| formula | system | theory | perpendicular kinetic energy E_⊥ of TiCl2 at 376.16 fs [eV] |
|---|---|---|---|
| Cl-modified TiN(100) (N → 3 Cl, 2.8 per nm²), initially bare | recoil ejection of TiCl2 from the surface, kick along the outward normal to the group TiCl2 as a whole with ligands that it shared with its neighbours, which has 3 Ti-N and 5 Cl-Ti bonds to the surface and whose Ti lies 2.69 Å below the highest atom, 0.71 nm² cell at 0 K, one trajectory after a recoil of 11.29 eV | r2SCAN molecular dynamics | 0.45 |